Calculated properties

B2GP-PLYP-D3(BJ)//ωB97X-D3(BJ) run on gas-phase dissociative electron attachment e⁻ + GaMe(O2CH) → GaMe + O2CH⁻ (remark: not checked against measurements) finished: thermochemical threshold energy at 0 K = -0.28 eV
ωB97M-V//ωB97X-D3(BJ) run on gas-phase dissociative ionization e⁻ + SiMe(OEt) → Si(OEt)⁺ + CH3 + 2 e⁻ (remark: not checked against measurements) finished: thermochemical threshold energy at 0 K = 9.13 eV
B2GP-PLYP-D3(BJ)//ωB97X-D3(BJ) run on the gas-phase dissociative electron attachment e⁻ + Mg(tBu)Cl → MgCl⁻ + tBu (remark: not checked against measurements) finished: thermochemical threshold energy at 0 K = 0.52 eV
ωB97M-V//ωB97X-D3(BJ) run on gas-phase ion-pair formation e⁻ + GaMe2(NHMe) → GaMe2⁻ + NHMe⁺ (rearranged) + e⁻ (remark: not checked against measurements) finished: thermochemical threshold energy at 0 K = 8.62 eV
ωB97M-V//ωB97X-D3(BJ) run on gas-phase ion-pair formation e⁻ + Rh(hfac)(C2H4) → Rh(hfac)⁻ + C2H4⁺ + e⁻, hfac: hexafluoroacetylacetonato (remark: not checked against measurements; spin-contaminated) finished: thermochemical threshold energy at 0 K = 10.36 eV
ωB97M-V//ωB97X-D3(BJ) run on dissociative ionization of gaseous TaF₂Cl₃ into TaFCl₃ + F⁺ + 2 e⁻ by electron impact (remark: not checked against measurements) finished: thermochemical threshold energy at 0 K = 22.94 eV
r2SCAN-D4//ωB97X-D3(BJ) run on electron-induced cleavage of a free MoF(NH₂) molecule into neutral MoF, the NH₂⁺ fragment ion and 2 outgoing electrons (remark: not checked against measurements) finished: thermochemical threshold energy at 0 K = 14.45 eV
B2GP-PLYP-D3(BJ)//ωB97X-D3(BJ) run on gas-phase dissociative electron attachment e⁻ + GeH(NMe2) → Ge(NMe2)⁻ + H (remark: not checked against measurements; a ground state's spin is unsure) finished: thermochemical threshold energy at 0 K = 2.62 eV
ωB97M-V//ωB97X-D3(BJ) run on gas-phase DEA channel WCl₃(NH₂) + e⁻ → WCl₃⁻ + NH₂ (remark: not checked against measurements) finished: thermochemical threshold energy at 0 K = 1.75 eV
ωB97M-V//ωB97X-D3(BJ) run on the gas-phase dissociative ionization e⁻ + Rh(allyl)(CO)3 → Rh(CO)3⁺ + allyl + 2 e⁻ (remark: not checked against measurements) finished: thermochemical threshold energy at 0 K = 9.58 eV
B2GP-PLYP-D3(BJ)//ωB97X-D3(BJ) run on the gas-phase dissociative ionization e⁻ + MoHF4 → MoF4 + H⁺ + 2 e⁻ (remark: not checked against measurements) finished: thermochemical threshold energy at 0 K = 15.28 eV
CCSD(T)//ωB97X-D3(BJ) run on Ru(CO)₃⁻ formation from gaseous Ru(CO)₃(N₂) by electron-induced dipolar dissociation with loss of N₂⁺ (remark: not checked against measurements; some of this molecule's thresholds have a large triples correction) finished: thermochemical threshold energy at 0 K = 14.63 eV
PBE0-D3(BJ)//ωB97X-D3(BJ) run on the gas-phase dissociative electron attachment e⁻ + ZnMe(CH2Ph) → Zn(CH2Ph)⁻ + CH3 (remark: not checked against measurements) finished: thermochemical threshold energy at 0 K = 1.65 eV
r2SCAN-D4//ωB97X-D3(BJ) run on gas-phase dissociative electron attachment e⁻ + Si(O)HMe → SiHMe⁻ + O (remark: not checked against measurements) finished: thermochemical threshold energy at 0 K = 5.67 eV
PBE0-D3(BJ)//ωB97X-D3(BJ) run on gas-phase dissociative electron attachment e⁻ + AlH(OiPr) → AlH⁻ + OiPr (remark: not checked against measurements) finished: thermochemical threshold energy at 0 K = 3.13 eV
B2GP-PLYP-D3(BJ)//ωB97X-D3(BJ) run on the gas-phase dissociative ionization e⁻ + Sc(vinyl)Cl2 → Sc(vinyl)Cl⁺ + Cl + 2 e⁻ (remark: not checked against measurements) finished: thermochemical threshold energy at 0 K = 11.64 eV
PBE0-D3(BJ)//ωB97X-D3(BJ) run on the gas-phase dissociative ionization e⁻ + TiFCl3 → TiCl3 + F⁺ + 2 e⁻ (remark: not checked against measurements) finished: thermochemical threshold energy at 0 K = 22.75 eV
PBE0-D3(BJ)//ωB97X-D3(BJ) run on gas-phase DI channel e⁻ + GaHCl → 2e⁻ + GaH⁺ + Cl (remark: not checked against measurements) finished: thermochemical threshold energy at 0 K = 11.37 eV
r2SCAN-D4//ωB97X-D3(BJ) run on reaction TiFCl(g) + e⁻ → TiF⁺(g) + Cl⁻(g) + e⁻ (remark: not checked against measurements) finished: thermochemical threshold energy at 0 K = 8.55 eV
PBE0-D3(BJ)//ωB97X-D3(BJ) run on gas-phase dissociative ionization e⁻ + Ti(CH2SiMe3)Cl3 → TiCl3 + CH2SiMe3⁺ (rearranged) + 2 e⁻ (remark: not checked against measurements) finished: thermochemical threshold energy at 0 K = 8.74 eV
PBE0-D3(BJ)//ωB97X-D3(BJ) run on gas-phase negative ion formation via e⁻ + ZnHI → ZnH + I⁻ (remark: not checked against measurements) finished: thermochemical threshold energy at 0 K = 0.43 eV
PBE0-D3(BJ)//ωB97X-D3(BJ) run on electron-induced cleavage of a free TaCl₅(OH₂) molecule into neutral TaCl₅, the H₂O⁺ fragment ion and 2 outgoing electrons (remark: not checked against measurements) finished: thermochemical threshold energy at 0 K = 13.09 eV
B2GP-PLYP-D3(BJ)//ωB97X-D3(BJ) run on gas-phase dissociative electron attachment e⁻ + AlMe2(SH) → AlMe2 + SH⁻ (remark: not checked against measurements) finished: thermochemical threshold energy at 0 K = 1.98 eV
CCSD(T)//ωB97X-D3(BJ) run on the gas-phase dissociative electron attachment e⁻ + InMe2(OiPr) → InMe(OiPr) + CH3⁻ (remark: not checked against measurements) finished: thermochemical threshold energy at 0 K = 2.61 eV
ωB97M-V//ωB97X-D3(BJ) run on gas-phase dissociative electron attachment e⁻ + HfCpCl3 → HfCpCl2⁻ + Cl (remark: not checked against measurements; a ground state's spin is unsure) finished: thermochemical threshold energy at 0 K = 4.33 eV
r2SCAN-D4//ωB97X-D3(BJ) run on gas-phase dissociative ionization e⁻ + V(NMe2)2 → V(NMe2) + NMe2⁺ + 2 e⁻ (remark: not checked against measurements; a ground state's spin is unsure; the ion is taken intact, though it has a lower isomer) finished: thermochemical threshold energy at 0 K = 11.73 eV
ωB97M-V//ωB97X-D3(BJ) run on gas-phase negative ion formation via e⁻ + PtCl₂(CO) → PtCl(CO) + Cl⁻ (remark: not checked against measurements) finished: thermochemical threshold energy at 0 K = -1.19 eV
CCSD(T)//ωB97X-D3(BJ) run on electron-induced cleavage of a free In(NH₂)₂ molecule into neutral In(NH₂), the NH₂⁺ fragment ion and 2 outgoing electrons (remark: not checked against measurements) finished: thermochemical threshold energy at 0 K = 12.29 eV
B2GP-PLYP-D3(BJ)//ωB97X-D3(BJ) run on gas-phase dissociative electron attachment e⁻ + Hf(NMe2)2(NEtMe) → Hf(NMe2)2 + NEtMe⁻ (remark: not checked against measurements) finished: thermochemical threshold energy at 0 K = 3.21 eV
PBE0-D3(BJ)//ωB97X-D3(BJ) run on electron-induced cleavage of a free ScCl₃(AsH₃) molecule into neutral ScCl₃, the AsH₃⁺ fragment ion and 2 outgoing electrons (remark: not checked against measurements) finished: thermochemical threshold energy at 0 K = 10.52 eV
ωB97M-V//ωB97X-D3(BJ) run on reaction TaCl₅(OH₂)(g) + e⁻ → TaCl₄(OH₂)⁺(g) + Cl⁻(g) + e⁻ (remark: not checked against measurements) finished: thermochemical threshold energy at 0 K = 6.90 eV
B2GP-PLYP-D3(BJ)//ωB97X-D3(BJ) run on gas-phase ion-pair formation e⁻ + Ta(NtBu)(NH2) → Ta(NtBu)⁺ + NH2⁻ + e⁻ (remark: not checked against measurements; spin-contaminated; a ground state's spin is unsure) finished: thermochemical threshold energy at 0 K = 10.15 eV